Task: estimate the DFT-r2SCAN result for Ti3MoIr2 intermetallic [No. 65].
Answer: real part of the dielectric function at 633 nm 6.3 and imaginary part of the dielectric function at 633 nm 41

Task: estimate the DFT-r2SCAN result for Mo3Ru intermetallic [No. 223].
Answer: spectral reflectance R(λ) at 450 nm 65 %, spectral reflectance R(λ) at 550 nm 67 %, spectral reflectance R(λ) at 633 nm 69 % and spectral reflectance R(λ) at 650 nm 69 %

Q: What does DFT-r2SCAN give for Sc7Ir2S2 [Imm2]?
A: The Sc 3d electron count per atom (filled states) is 1.8, the occupied Sc 3d band center relative to the Fermi level is -2.09 eV, the Ir 5d electron count per atom (filled states) is 8.1, the occupied Ir 5d band center relative to the Fermi level is -3.03 eV, the S 3p electron count per atom (filled states) is 4.8 and the occupied S 3p band center relative to the Fermi level is -5.14 eV.

Q: What does DFT-r2SCAN give for MoMn3Ni12 intermetallic [No. 123]?
A: The average Bader volume of Mo is 12.7 Å3, the average Bader volume of Mn is 10.1 Å3 and the average Bader volume of Ni is 11.5 Å3.

Task: estimate the DFT-r2SCAN result for Ru2PdGa3 [Cmmm].
Answer: density of states at the Fermi energy 0.20 per eV per atom

Task: estimate the DFT-r2SCAN result for K2CuSi4O10 [P21/m].
Answer: E_f -2.6 eV atom⁻¹

Task: estimate the DFT-r2SCAN result for Cu5Sn intermetallic [No. 12].
Answer: elastic constant C46 -3.2 GPa

Q: What does DFT-r2SCAN give for TiNiPtIn [F-43m]?
A: The real part of the dielectric function at 633 nm is 5.5 and the imaginary part of the dielectric function at 633 nm is 23.